Computed values

crystal  symmetry  functional  result
triclinic BaCoGaN2 (barium cobalt gallium nitride)  P-1  r2SCAN  volumetric mass density 5.59 g cm⁻³; energy relative to competing phases 273 meV atom⁻¹; E_coh 4.16 eV atom⁻¹; N(EF) 0.20 per eV per atom
Nb2PdSn2  Pbcm  PBEsol  volumetric mass density 9.19 g cm⁻³; N(EF) 0.55 per eV per atom
hexagonal Mg2LaAsS5  P6_3/mmc  r2SCAN+rVV10  volumetric mass density 3.20 g cm⁻³; energy relative to competing phases 172 meV atom⁻¹; E_coh 4.28 eV atom⁻¹
tetragonal NbSiO4  I4/mcm  r2SCAN  volumetric mass density 5.45 g cm⁻³; energy relative to competing phases 315 meV atom⁻¹; E_coh 6.34 eV atom⁻¹; N(EF) 0.18 per eV per atom